[HSE06 on r2SCAN geometries] amorphous InGaZnO4 (cooled at 270 K/ps), O atom (bonded to 2 Ga and 2 Zn; 3.38 Å from the defect) at an O vacancy (charge +2; the missing O was bonded to 1 In, 1 Ga and 1 Zn; nearest metals Zn at 1.7 Å, In at 2.1 Å, Ga at 2.9 Å, Zn at 3.2 Å and Zn at 3.5 Å) (remark: such values missed their lab check; a learned potential made the glass; includes a lasting rearrangement of the glass): oxygen-17 quadrupolar coupling C_Q = -3.80 MHz